First-principles data

With DFT-PBEsol, we obtain for the gold interstitial in indium gallium zinc oxide (InGaZnO4) (P2/m) (cation-ordered cell, lowest-energy image of the migration path) (remark: depends on the cell's size; a rival form or path lies close; not checked against measurements) a relaxation volume in charge state +1 with the Fermi level at the valence band maximum of 25.5 Å^3 and a ΔV_rel (q = +1, EF = EC) of 28.9 Å^3.